Calculated properties

crystal & system & theory & remark & mean optical permittivity \\
\hline
tetragonal (P42/nmc) Hf0.5Zr0.5O2 with Y on 6.25% of the cation sites, Ge on 3.12% of the cation sites and compensating vacancies on 1.56% of the O sites & stress-free, one quasi-random Zr15Hf14Y2GeO63 cell & r2SCAN+rVV10 & not checked against measurements & 4.84 \\
La–Ce co-doped polar o-phase HfO$_2$ (Pca2_1) with La on 6.25% and Ce on 3.12% of cation sites, compensated by vacancies on 1.56% of O sites & fully relaxed Hf$_{29}$La$_2$CeO$_{63}$ supercell, one special quasi-random structure & HSE06 & not checked against measurements & 4.43 \\
t-phase ZrO$_2$ (space group P42/nmc) with 12.5 cation% Y and 12.5 cation% Nb & fully relaxed Zr$_{24}$Y$_4$Nb$_4$O$_{64}$ supercell, one special quasi-random structure & HSE06 & not checked against measurements & 4.70 \\
polar orthorhombic (Pca21) ZrO$_2$ with Mg on 3.12% of the cation sites and Ta on 6.25% of the cation sites & fully relaxed Zr$_{29}$Ta$_2$MgO$_{64}$ supercell, one special quasi-random structure & r²SCAN & not checked against measurements & 5.03 \\
Ca-doped tetragonal (P42/nmc) HfO$_2$ with Ca on 6.25% of cation sites and compensating vacancies on 3.12% of O sites & ε$_{xx}$ = ε$_{yy}$ = 0% referred to the polar phase's (001) plane, this phase's own lowest-energy orientation, one SQS realization, Hf$_{30}$Ca$_2$O$_{62}$ & PBEsol & not checked against measurements; the tetragonal cell is distorted, and is tetragonal only on average & 5.01 \\
Yb-doped tetragonal (P42/nmc) Hf$_{0.5}$Zr$_{0.5}$O$_2$ with Yb on 18.8% of cation sites and compensating vacancies on 4.69% of O sites & fully relaxed Hf$_{13}$Zr$_{13}$Yb$_6$O$_{61}$ supercell, one special quasi-random structure & PBEsol & not checked against measurements; the tetragonal cell is distorted, and is tetragonal only on average; nearer to cubic than to tetragonal & 5.14 \\
ZrO$_2$ with the monoclinic P21/c structure and dual cation substitution by Y (12.5%) and Mo (6.25%) & fully relaxed Zr$_{26}$Y$_4$Mo$_2$O$_{64}$ supercell, one special quasi-random structure & HSE06 & not checked against measurements & 4.56 \\
monoclinic (P21/c) ZrO2 with V on 12.5% of the cation sites and compensating vacancies on 3.12% of the cation sites & stress-free, one quasi-random Zr27V4O64 cell & LDA & not checked against measurements & 5.58 \\
monoclinic (P21/c) HfO2 with Ti on 6.25% of the cation sites & stress-free, one quasi-random Hf30Ti2O64 cell & r2SCAN+rVV10 & not checked against measurements & 4.71 \\
polar orthorhombic (Pca21) ZrO2 with Ca on 3.12% of the cation sites and Mo on 3.12% of the cation sites & stress-free, one quasi-random Zr30CaMoO64 cell & r2SCAN+rVV10 & not checked against measurements & 5.14 \\
Tb-doped tetragonal (P42/nmc) Hf$_{0.5}$Zr$_{0.5}$O$_2$ with Tb on 12.5% of cation sites and compensating vacancies on 3.12% of O sites & fully relaxed Hf$_{14}$Zr$_{14}$Tb$_4$O$_{62}$ supercell, one special quasi-random structure & r2SCAN+rVV10 & not checked against measurements; the tetragonal cell is distorted, and is tetragonal only on average; nearer to cubic than to tetragonal & 4.83 \\
tetragonal P42/nmc ZrO$_2$ with Ti substituting 18.8% of the cations & fully relaxed Zr$_{26}$Ti$_6$O$_{64}$ supercell, one special quasi-random structure & PBEsol & not checked against measurements; the tetragonal cell is distorted, and is tetragonal only on average & 5.79 \\
m-HfO$_2$ (space group P21/c) with substitutional Y at 12.5% and Si at 6.25% of cation sites plus charge-compensating vacancies at 3.12% of O sites & fully relaxed Hf$_{26}$Y$_4$Si$_2$O$_{62}$ supercell, one special quasi-random structure & LDA & not checked against measurements & 4.72 \\
tetragonal (P42/nmc) Hf0.5Zr0.5O2 with Ce on 6.25% of the cation sites & clamped to the polar phase's (001) plane at -2% biaxial strain, in its own lowest orientation, one quasi-random Hf15Zr15Ce2O64 cell & PBEsol & not checked against measurements & 5.58 \\
tetragonal P42/nmc ZrO$_2$ with Si substituting 3.12% of the cations & fully relaxed Zr$_{31}$SiO$_{64}$ supercell, one special quasi-random structure & PBEsol & not checked against measurements & 5.53 \\
t-phase HfO$_2$ (space group P42/nmc) with 6.25 cation% Mg and 12.5 cation% Ta & fully relaxed Hf$_{26}$Ta$_4$Mg$_2$O$_{64}$ supercell, one special quasi-random structure & HSE06 & not checked against measurements; the tetragonal cell is distorted, and is tetragonal only on average & 4.39 \\
polar orthorhombic (Pca21) Hf0.5Zr0.5O2 with Dy on 6.25% of the cation sites and compensating vacancies on 1.56% of the O sites & stress-free, one quasi-random Hf15Zr15Dy2O63 cell & LDA & not checked against measurements & 5.26 \\
t-ZrO$_2$ (space group P42/nmc) co-doped with 6.25% Gd and 3.12% Ce on cation sites plus 1.56% compensating V_O per O site & fully relaxed Zr$_{29}$Gd$_2$CeO$_{63}$ supercell, one special quasi-random structure & LDA & not checked against measurements & 5.60 \\
t-phase Hf$_{0.5}$Zr$_{0.5}$O$_2$ (space group P42/nmc) with 6.25 cation% La and 6.25 cation% Ta & ε$_{xx}$ = ε$_{yy}$ = 0% referred to the polar phase's (001) plane, this phase's own lowest-energy orientation, one SQS realization, Hf$_{14}$Zr$_{14}$La$_2$Ta$_2$O$_{64}$ & r²SCAN & not checked against measurements; the tetragonal cell is distorted, and is tetragonal only on average; the atoms moved further after the cell was relaxed, which leaves some stress & 4.86 \\
tetragonal (P42/nmc) HfO2 with Sc on 3.12% of the cation sites and Nb on 3.12% of the cation sites & stress-free, one quasi-random Hf30ScNbO64 cell & HSE06 & not checked against measurements; the tetragonal cell is distorted, and is tetragonal only on average & 4.41 \\
t-phase (P42/nmc) HfO$_2$ containing 6.25 at.% Al on a cation basis and compensating V_O on 1.56% of the O sites, with Al successively filling adjacent cation planes parallel to (001) of the polar phase & Hf$_{30}$Al$_2$O$_{63}$ supercell, cell shape and volume relaxed to zero stress & r2SCAN+rVV10 & not checked against measurements; the tetragonal cell is distorted, and is tetragonal only on average & 4.62 \\
polar orthorhombic (Pca21) Hf0.5Zr0.5O2 with Al on 12.5% of the cation sites and Ta on 12.5% of the cation sites & stress-free, one quasi-random Hf12Zr12Al4Ta4O64 cell & PBEsol & not checked against measurements & 5.22 \\
polar orthorhombic (Pca21) ZrO2 with La on 6.25% of the cation sites and F on 3.12% of the anion sites & stress-free, one quasi-random Zr30La2O62F2 cell & HSE06 & not checked against measurements & 4.59 \\
tetragonal P42/nmc HfO$_2$ with C substituting 3.12% of the cations & fully relaxed Hf$_{31}$CO$_{64}$ supercell, one special quasi-random structure & r2SCAN+rVV10 & not checked against measurements; the tetragonal cell is distorted, and is tetragonal only on average & 4.66 \\
Gd–Ce co-doped polar o-phase Hf$_{0.5}$Zr$_{0.5}$O$_2$ (Pca2_1) with Gd on 12.5% and Ce on 6.25% of cation sites, compensated by vacancies on 3.12% of O sites & fully relaxed Hf$_{13}$Zr$_{13}$Gd$_4$Ce$_2$O$_{62}$ supercell, one special quasi-random structure & r²SCAN & not checked against measurements; the polar phase is strongly distorted; a more distorted form of the stress-free polar phase is lower & 4.88 \\
tetragonal (P42/nmc) HfO2 & clamped to the polar phase's (001) plane at -2% biaxial strain, in its own lowest orientation & r2SCAN+rVV10 & not checked against measurements & 4.77 \\
P42/nmc tetragonal HfO$_2$:(Ta,N), Ta on 6.25% of cation sites, N on 3.12% of anion sites & fully relaxed Hf$_{30}$Ta$_2$O$_{62}$N$_2$ supercell, one special quasi-random structure & r2SCAN+rVV10 & not checked against measurements; the tetragonal cell is distorted, and is tetragonal only on average & 4.85 \\
Hf$_{0.5}$Zr$_{0.5}$O$_2$ with the monoclinic P21/c structure and 9.38% cationic substitution by Si & fully relaxed Zr$_{15}$Hf$_{14}$Si$_3$O$_{64}$ supercell, one special quasi-random structure & r²SCAN & not checked against measurements; the monoclinic phase is strongly distorted & 4.57 \\
polar orthorhombic (Pca21) HfO$_2$ with Al on 12.5% of the cation sites and Ta on 12.5% of the cation sites & fully relaxed Hf$_{24}$Al$_4$Ta$_4$O$_{64}$ supercell, one special quasi-random structure & PBEsol & not checked against measurements; the cell is held, and may deform if free & 5.08 \\
m-ZrO$_2$ (space group P21/c) with substitutional Y at 3.12% and Ga at 3.12% of cation sites plus charge-compensating vacancies at 1.56% of O sites & fully relaxed Zr$_{30}$YGaO$_{63}$ supercell, one special quasi-random structure & PBEsol & not checked against measurements & 5.21 \\
tetragonal (P42/nmc) HfO2 with Sc on 6.25% of the cation sites and W on 3.12% of the cation sites & stress-free, one quasi-random Hf29Sc2WO64 cell & HSE06 & not checked against measurements; the tetragonal cell is distorted, and is tetragonal only on average & 4.43 \\
tetragonal (P42/nmc) ZrO2 with Lu on 18.8% of the cation sites and compensating vacancies on 4.69% of the O sites & stress-free, one quasi-random Zr26Lu6O61 cell & PBEsol & not checked against measurements; nearer to cubic than to tetragonal & 5.32 \\